## bare AlN(10-10), ordered monolayer of the amine C10H6F17N (R-NH2 → RNH2*, R = 1H,1H,2H,2H-perfluorodecyl)
rev-vdW-DF2 results
remark: not checked against measurements; a small difference, which magnifies errors; at one density or more, protons moved, so the layer isn't quite the equation's product
differential reaction energy per molecule from 2.16 to 2.59 molecules/nm² (negative = favorable): -3.3 eV
differential reaction energy per molecule from 2.59 to 3.24 molecules/nm² (negative = favorable): -3.0 eV

## HfSiO<sub>4</sub> (I4<sub>1</sub>/amd), In interstitial (In<sub>i</sub>), in the lowest form on its migration path
DFT-PBEsol results
remark: a rival form or path lies close; not checked against measurements
relaxation volume at charge +1, Fermi level at the top of the valence band: 17.8 Å^3
relaxation volume (charge state +1, electron reservoir at the CBM): 21.4 Å^3

## hydroxylated (0001) slab of hexagonal La<sub>2</sub>O<sub>3</sub> (OH coverage: 10.0 nm⁻²), C atom (in C5H7O2; bonded to 3 H and C; one of 2 alike) of reacted acetylacetone (enol) (split into C5H7O2 (on La) and H (on O)), coverage 0.83 per nm²
PBEsol ΔSCF on r2SCAN+rVV10 geometries results
remark: not checked against measurements; one of several forms of this termination; the surface is metastable, as it has a lower form; other products may be lower; a little less sure, as it converged slowly
core-level C 1s binding-energy shift relative to C bonded to 3 H and C in gaseous Hacac, a mean over 2 such atoms: -1.98 eV

## amorphous Al2O3 between W(110) electrodes with 6.2 more O per nm², W atom (bonded to 1 H at 1.76 Å and 10 W at 2.62 to 3.21 Å; bonded to the added H; in the electrode's outer plane) at H on O's site (1.5 Å into the amorphous Al2O3 from the electrode's outer plane) in a stack
PBEsol ΔSCF on r2SCAN geometries results
remark: atoms' shifts narrowly missed their lab check; one small model of the interface; the stack has a lower, rebuilt form; includes a wider rearrangement of the stack; atoms move off their sites
W 4f7/2 CEBE (zero at E<sub>F</sub>, scale calibrated to one measured line): 30.59 eV
W 4f BE shift vs. the mean BE inside the defect-free electrode: -0.56 eV
initial-state (IS) core-level shift ΔE<sub>IS</sub> of W 4f, with the mean binding energy inside the electrode of the defect-free system taken as zero: -0.50 eV
total minus initial-state W 4f core-level shift, both measured from the mean line inside the electrode in the defect-free model: -0.06 eV

## α-cristobalite SiO<sub>2</sub>(101) at a single-silanol coverage of 4.9 groups/nm², etch step (*O)3Si(NH2) + HCl(g) → (*O)3SiCl + NH3(g) (HCl replacing NH2), 1.63 nm² cell
r2SCAN+rVV10 results
remark: not checked against measurements; a proton is already shared or passed in the adsorbed state
adsorption energy ΔE<sub>ads</sub> of the unreacted species (more negative = more strongly bound): -0.86 eV

## amorphous InGaZnO_x (In/Ga/Zn molar ratio 5/1/6), O atom (bonded to 1 In, 1 Ga and 1 Zn; 3.05 Å from the defect) at an O vacancy (charge 0; the missing O was bonded to 2 In and 1 Ga; nearest metals In at 1.6 Å, Ga at 1.7 Å, In at 2.4 Å, Zn at 3.3 Å and In at 3.6 Å)
HSE06 on r2SCAN geometries results
remark: such values missed their lab check; a learned potential made the glass; it may ionize in a larger cell
¹⁷O QCC (C_Q): 4.60 MHz

## non-crystalline HfO<sub>2</sub> carrying 6.7 OH per nm² of surface, Mo atom (bonded to 4 N, and to 2 O of the surface) of intact adsorbed Mo(NMe2)4, coverage 0.84 per nm²
PBEsol ΔSCF on r2SCAN+rVV10 geometries results
remark: not checked against measurements; one small patch, and a learned potential made the glass; a lower magnetic state wasn't used; at best metastable, as a reacted form is lower; less sure for a transition metal in a compound
core-level Mo 3d5/2 binding-energy shift (relative to Mo bonded to 4 N in gaseous Mo(NMe2)4): -0.08 eV

## indium zinc oxide (amorphous, 2 In per 1 Zn), In atom (bonded to 6 O at 2.05 to 2.52 Å), defect-free, quenched sample 5
HSE06 on r2SCAN geometries results
remark: such values missed their lab check, which had only other elements; a learned potential made the glass
C_Q (e²qQ/h) of ¹¹⁵In: -196 MHz

## unmodified nickel (111), ordered monolayer of the carboxylic acid C13H23F3O2 (R-COOH → RCOO* + ½ H2, R = 12,12,12-trifluorododecyl), 4.81 molecules per nm², 1 per cell
rev-vdW-DF2 results
remark: this kind of calculation missed its lab check; such tilts were far too large
inclination of the molecular tails to the surface normal: 33 deg

## TiCpCl3 adsorbed on Al-terminated γ-TiAl(110) precovered with 6.6 H per nm², 1.37 nm² cell
rev-vdW-DF2 results
remark: the layer rearranges into a lower form than its reference
q<sub>Bader</sub>(ads): -1.45 e
adsorption-induced work function change: 0.13 eV
top harmonic vibrational frequency of the adsorbed species: 3162 cm-1

## unmodified rhenium (0001), ordered monolayer of the amine C4H11N (R-NH2 → RNH2*, R = butyl), 3.81 molecules per nm², 1 per cell
optB88-vdW on rev-vdW-DF2 geometries results
remark: not checked against measurements; noisy by about 0.05 eV
bare-substrate work function: 5.26 eV

## amorphous InGaZnO_x (In/Ga/Zn molar ratio 2/3/1), In atom (bonded to 6 O; 3.89 Å from the defect) at an O vacancy holding one H (charge +1; as H on metal; the missing O was bonded to 1 In, 1 Ga and 2 Zn; nearest metals Zn at 1.9 Å, Zn at 2.0 Å, Ga at 2.1 Å, In at 2.4 Å and In at 3.3 Å)
DFT-r2SCAN results
remark: such values missed their lab check, which had only other elements; a learned potential made the glass
C_Q (e²qQ/h) of ¹¹⁵In: 232 MHz
asymmetry parameter of the nuclear quadrupole interaction: 0.44

## Ti (P6<sub>3</sub>/mmc), S<sub>i</sub> diffusion, in the fastest direction, within the (001) plane
r2SCAN+rVV10 + harmonic transition-state theory on rescaled r2SCAN geometries and vibrations results
remark: not checked against measurements
base-10 logarithm of the diffusivity D (m²/s) at 100 °C: -21.6
base-10 logarithm of the diffusivity D (m²/s) at 400 °C: -14.6
base-10 logarithm of the diffusivity D (m²/s) at 800 °C: -11.3
apparent activation energy of the diffusion coefficient at 400 °C: 1.17 eV
log₁₀[D₀/(m² s⁻¹)] at 400 °C: -5.8

## polar orthorhombic Hf<sub>0.5</sub>Zr<sub>0.5</sub>O<sub>2</sub>(111) thin film (space group Pca2_1) with rhodium (111) top and bottom electrodes shorted together, 6 cation planes thick, ordered alloy, fcc Rh strained to fit the film, abrupt single-domain model, polarization counted from cubic fluorite, with 1/2 F added for each outermost cation at its top interface
PBEsol on r2SCAN+rVV10 geometries results
remark: not checked against measurements; rough, as the potential in the film isn't linear
change in mean electron barrier of both interfaces on polarization reversal (P<sub>up</sub> − P<sub>down</sub>): 0.19 eV

## otherwise H-covered Si(110), gain peak (mostly the symmetric Ge-H stretch of GeH3 bonded to Ge) in the infrared difference spectrum (after less before, reacting groups only, field normal to the surface, 20 cm-1 line width) of the step Ge2H6(g) → Ge2H5* + H* (at two bonded surface atoms (bare Si and bare Si)), 1.3 nm² cell
r2SCAN+rVV10 results
remark: the product may have lower forms
wave number (harmonic): 2132 cm-1

## Cu (Fm-3m), randomly distributed substitutional Ti on Cu sites, 5.8 per 100 lattice sites
DFT-PBEsol results
RMS atomic displacement from lattice sites: 0.05 Å
ε₁,max over all cells, relative to the perfect crystal at equal volume, ±2 points: 0.5 %

## first reaction intermediate formed when the HF<sub>2</sub>⁻ ion cleaves the Si-Ge bond of SiF<sub>3</sub>-Ge(GeH<sub>3</sub>)<sub>3</sub> (a model cluster for SiGe) in aqueous solution, 3 further explicit waters, etchant at 1 mol/L, associative path; at this point: adduct
B3LYP-D4/C-PCM results
length of the Si–Ge bond to the leaving group: 2.393 Å

## zinc-blende ZnSe (F-43m), interstitial Se, net spin 1 μB at charge +1 and 0 μB at charge 0
DD-r2SCAN results
remark: such barriers missed their lab check, and real ones can be far lower
classical barrier to hole trapping by the defect in charge state 0, from configuration-coordinate curves: 0.08 eV
Marcus activation energy for hole capture by the defect in charge state 0: 0.02 eV

## wurtzite ZnO, Zn-site Ir (Ir<sub>Zn</sub>), charge +1, spin 1, about Cs symmetry, nucleus: Zn with 4 O at 1.96 to 1.99 Å, 3.19 Å from the atom with the most spin, mean of 2 alike
PBEsol on HSE06 geometries results
remark: the isotropic part lacks core polarization
⁶⁷Zn isotropic hyperfine interaction A<sub>iso</sub>: -1.09 MHz
⁶⁷Zn anisotropic hyperfine constant b (A∥ = a + 2b): -0.49 MHz

## an intermediate of the gas-phase ligand exchange CuI + AlH(CH3)2 → CuH + Al(CH3)2I, singlet, with both the old and the new bonds
ωB97M-V//ωB97X-D3(BJ) results
remark: not checked against measurements
H<sub>rel</sub> (298 K, separated reactants as zero): -160.7 kJ/mol

## missing O atom near the interface of a HfSiO<sub>4</sub> film on Si(001), 0.7 Å into the amorphous HfSiO4 from interface 2, the lower (001) face of Si against HfSiO4, total charge +1, reaction: H in the O vacancy → the vacancy + H on a nearby anion
r2SCAN + harmonic transition-state theory results
remark: one path at one site in one model; only H's modes are counted; no tunnelling; not checked against measurements
forward kinetic isotope effect, k<sub>H</sub>/k<sub>D</sub>, at 125 °C: 2.0
forward kinetic isotope effect, k<sub>H</sub>/k<sub>D</sub>, at 400 °C: 1.7
factor by which the reverse reaction is faster with hydrogen than with deuterium at 125 °C: 4.5
factor by which the reverse reaction is faster with hydrogen than with deuterium at 400 °C: 2.6

## Cr diffusion in bulk hcp Ru
DFT-PBEsol results
remark: the same calculation in r2SCAN missed its lab check
E<sub>a</sub> (diffusion, incl. any defect formation): 5.20 eV

## gallium zinc oxide (amorphous, 2 Ga per 1 Zn), Zn atom (bonded to 4 O and 1 H; to 5 O without the defect; 1.78 Å from the defect) at an O vacancy holding two H (charge +2; as one H on metal and a hydroxyl; the missing O was bonded to 2 Ga and 2 Zn; nearest metals Ga at 1.7 Å, Ga at 2.3 Å, Zn at 2.4 Å, Zn at 2.5 Å and Ga at 3.5 Å)
HSE06 on r2SCAN geometries results
remark: such values missed their lab check; a learned potential made the glass
C_Q (e²qQ/h) of ⁶⁷Zn: 12.0 MHz

## BN (F-43m), Pt migration by the interstitial mechanism, path: the lowest for long-range travel, charge 0
DFT-HSE06 results
remark: not checked against measurements
diffusion energy barrier: 4.12 eV
ΔV<sub>m</sub> (> 0 if the migration barrier rises under compression): -1.1 Å^3
dE_m/dε for in-plane biaxial strain, (001) plane (ε > 0 in tension, min. over orientations): -14 meV/%
dE_m/dε for in-plane biaxial strain, (001) plane (ε > 0 in tension, max. over orientations): 104 meV/%
minimum strain derivative of the migration barrier over orientations, uniaxial stress along [110] (tensile strain positive): -19 meV/%
max. dE_m/dε over orientations (uniaxial stress ∥ [110], tensile ε > 0): 59 meV/%

## clean InN (11-20), reaction Be (adatom) + In (top layer) → Be (top layer) + In (adatom) (an adatom's exchange into the top layer), 1.40 nm² cell
rev-vdW-DF2//r2SCAN+rVV10 results
remark: not checked against measurements
E<sub>act</sub>, greatest rise from an energy minimum to a first-order saddle point: 0.43 eV

## single iridium adatom at the B-type step edge, with its triangular microfacet, on magnesium (0001)
RPBE results
remark: the adatom is metastable, as it's lower once it enters or rearranges the surface
energy change on moving from the terrace to the foot of the step: -1.251 eV

## β-Si<sub>3</sub>N<sub>4</sub>(10-10) with 4.5 NH<sub>2</sub> and 4.5 NH per nm², after replacing 0.8 NH<sub>2</sub> per nm² by Br, 1.32 nm² cell
HSE06//r2SCAN+rVV10 results
valence band edge of the top half of the slab, referenced to the vacuum level: -5.79 eV
lowest empty level of the top half of the slab, measured from vacuum: -0.89 eV

## amorphous InGaZnO_x (In/Ga/Zn molar ratio 3/2/1), O atom (neighbours Ga at 1.83 Å (which has 3 O), Ga at 1.88 Å (4 O), Zn at 2.01 Å (4 O); 1.74 Å from the defect) at an O vacancy (charge 0; the missing O was bonded to 1 In, 1 Ga and 1 Zn; nearest metals Zn at 2.1 Å, In at 2.3 Å, Ga at 2.5 Å, Ga at 2.6 Å and Zn at 3.2 Å), 1 eV broadening, energy scale calibrated to ZnO's measured peak
LAK with a full core hole on r2SCAN geometries results
remark: such values missed their lab check; a learned potential made the glass
O K-edge absorption onset at a cross section of 0.25 Mb: 531.89 eV
center of gravity of the O K-edge absorption from 528 to 548 eV: 539.19 eV
O K-edge NEXAFS peak position (1st of 4): 534.8 eV
O K-edge XAS peak position (peak 2 of 4): 536.9 eV
O K-edge XAS peak energy E<sub>peak</sub> (3rd of 4): 540.7 eV
energy of the 4th of 4 peaks in the oxygen K-edge X-ray absorption spectrum: 544.0 eV

## HfZrO<sub>4</sub> (Cmmm), Hf-site Be (Be<sub>Hf</sub>)
DFT-r2SCAN results
remark: this charge state isn't settled
shortest Be–O bond length, q = +2: 1.59 Å
displacement of Be from the lattice site in charge state +2: 0.85 Å
shortest Be–O bond length, q = +1: 1.57 Å
displacement of Be from the lattice site in charge state +1: 1.16 Å

## reaction Ir(Cp)* + O* → Ir* + cyclo[CH(O)CHCHCHCH]* on Ir(100)
optB88-vdW//rev-vdW-DF2 results
remark: this method puts whole depositions too far uphill
reaction energy with each species adsorbed separately: 0.64 eV

## elementary step HCOOH* → COOH* + H* on C<sub>6</sub>H<sub>6</sub>-covered Mo(321) with 1.2 preadsorbed C<sub>6</sub>H<sub>6</sub> per nm², 1.67 nm² cell
rev-vdW-DF2 results
C-H bond length in the transition state (breaking bond): 1.42 Å
imaginary frequency of the transition state (magnitude, rigid slab): 524 cm-1
net atomic Bader charges summed over the adsorbate in the transition state: -0.96 e
ZPE correction to E<sub>a</sub>,fwd: -0.13 eV

## near-interface C_O plus H in an a-Al<sub>2</sub>O<sub>3</sub>/a-InGaZnO<sub>4</sub> stack, 6.9 Å into the amorphous InGaZnO4 from interface 1
DFT-r2SCAN results
remark: one site in one model; shallow levels aren't counted; the passivant doesn't stay bonded at the defect; includes a wider rearrangement of the stack; its depth differs with its charge
charge state stable throughout the band gap of amorphous InGaZnO<sub>4</sub>: 7 e